Simulation summary

Calculations on an isolated slab with 8 metal-atom layers built from bulk P21/c Hf0.5Zr0.5O2 in the (-101) orientation (2×1 slab model, Hf and Zr on alternating atomic planes, nothing adsorbed) with r²SCAN+rVV10 (remark: not checked against measurements) yield an effective coordination number in cation layer 1 from the surface, averaged over both faces of 4.8, an effective coordination number in cation layer 2 from the surface, averaged over both faces of 6.8, an effective coordination number in cation layer 3 from the surface, averaged over both faces of 6.9 and an effective coordination number in cation layer 4 from the surface, averaged over both faces of 6.8. With r²SCAN+rVV10, we obtain for a free-standing (112) slab of tetragonal (P42/nmc) HfO2 with 8 cation layers (indexing cell 3.6 Å × 3.6 Å × 5.2 Å, NH3 uptake of 1 per 36 Å² per side) (remark: not checked against measurements; it may have no barrier to the lower form; only metastable) an effective coordination number in cation layer 1 from the surface, averaged over both faces of 5.7, an effective coordination number in cation layer 2 from the surface, averaged over both faces of 6.15, an effective coordination number in cation layer 3 from the surface, averaged over both faces of 7.0 and an effective coordination number in cation layer 4 from the surface, averaged over both faces of 6.35. With r²SCAN+rVV10, we obtain for a free-standing (100) film of 5 cation layers cut from polar orthorhombic (Pca21) ZrO2 (polar axis c, bare) (remark: not checked against measurements; it may have no barrier to the lower form; only metastable) an effective coordination number in cation layer 1 from the surface, averaged over both faces of 4.7, an effective coordination number in cation layer 2 from the surface, averaged over both faces of 5.9 and an effective coordination number in cation layer 3 from the surface, averaged over both faces of 6.2.